DFT-HSE06 gives Ta substituting for Cr in CrAuSe4 (space group P2/m) (1 in 4) a computed energy of the lowest unoccupied state relative to the highest occupied state of 0.000 eV, a total spin magnetic moment of the cell of 3 μB and a max. atomic spin moment m_s of 3.100 μB.